First-principles data

We ran r²SCAN on Ca2RuSi2 (C2/m) and found that its Wulff shape elongation is 1.24, its flatness of the minimum-surface-energy crystal shape is 1.48, its fraction of the Wulff shape covered by the predominant {hkl} family is 40 %, its mean surface energy of the equilibrium morphology is 0.913 J m⁻², its formation energy at a particle size of 5 nm is -0.460 eV/atom and its sphericity of the Wulff shape is 0.87.